Ca6HfSe5S3 (space group Fmm2) by r²SCAN+D3(BJ) -> harmonic mean of the directional hole effective masses 0.552 m_0, highest Γ-point phonon frequency of the simulation cell 288.3 cm-1
Li4NCl (space group R-3m) by PET-OMat-S (machine-learned potential) -> atomic volume 12.7 Å³ per atom
TiNi5Al4 (space group P4/mmm), on the lattice of ScNi5Al4 by DFT (PBEsol) -> density of states N(E) averaged over approximately E_F ± 0.2 eV 0.685 states/eV per atom
MgSeF (space group C2/m) by DFT (PBEsol) (remark: without LO-TO splitting) -> highest-frequency Γ mode without LO–TO splitting 423 cm-1
NbMoCo6 (space group P4/mmm) by DFT (PBEsol) -> magnetic moment 0.42 μ_B/atom
ScRhPt2 (space group P4/mmm) by optB88-vdW -> wavenumber of the lowest-lying optical phonon at the Brillouin zone centre (negative if imaginary) 112.6 cm-1
Cs2PbS2O8 (space group R-3m) by mBJ -> harmonic mean of the directional hole effective masses 3.008 m_0
Cr3Ge (space group Pm-3n), -3% biaxial strain in the (111) plane by hybrid DFT (HSE06) (remark: without LO-TO splitting) -> highest-frequency Γ mode without LO–TO splitting 366 cm-1
HfZrTi2As2 (space group I4mm), at 5 GPa by hybrid DFT (HSE06) -> calculated energy gap 0.00 eV
TiPt2S3Se3 (space group Cm), on the lattice of HfPt2S3Se3 by r²SCAN+D3(BJ) (remark: without LO-TO splitting) -> highest-frequency Γ mode without LO–TO splitting 384 cm-1
YCuGa5 (space group P4/mmm) by DFT (LDA) -> density of states N(E) averaged over approximately E_F ± 0.2 eV 0.402 states/eV per atom
PdAuSn2 (space group P-3m1) by HSE12 -> calculated energy gap 0.00 eV
Cd4HgTe5 (space group I-4m2) by DFT (PBEsol) -> atomic volume 34.2 Å³ per atom
ZnCdCu4O6 (space group Pmm2) by DFT (r2SCAN) -> Debye temperature from elastic constants 355.6 K
In4Sb3As (space group Pm-3m) by DFT (PBEsol) (remark: doubtful: the cell and its end members may not have kept one structure) -> alloy formation enthalpy from the Fm-3m parent compounds InAs and InSb 30.14 meV atom⁻¹
Ta2Sn2S7Se (space group P3m1), -1.5% uniaxial strain along [11-20] by r²SCAN+D3(BJ) -> atomic volume 21.3 Å³ per atom
Sc2ZrPdPt2 (space group C2/c) by AM05 -> calculated energy gap 0.00 eV
Be5Ti (space group P6/mmm) by DFT (r2SCAN) -> intrinsic resistivity at 300 K 28.2 μΩ-cm
B2AlP2As (space group I-4m2) by DFT (PBEsol) (remark: without LO-TO splitting) -> highest-frequency Γ mode without LO–TO splitting 694 cm-1
ScTiZn4Al2 (space group P4/mmm) by PBEsol+DMFT -> highest long-lived on-site d-electron moment in the paramagnetic (PM) phase 0.546 Bohr magnetons, largest instantaneous d-shell moment m_inst 1.803 Bohr magnetons, QP mass enhancement 1.266
Co3Pt (space group Pm-3m) by HSEsol -> atomic volume 12.2 Å³ per atom
Sn3C2Ge (space group Imm2) by DFT (r2SCAN) (remark: without LO-TO splitting) -> highest-frequency Γ mode without LO–TO splitting 571 cm-1
Cs2KRbAu2P2 (space group Pm) by optB88-vdW -> atomic volume 32.2 Å³ per atom
CuZnAs (space group P6_3mc), +2.4% biaxial strain in the (11-20) plane, other dimensions held by HSE12s -> strain energy 9.603 meV atom⁻¹, mean biaxial stress (tension positive) 3.269 GPa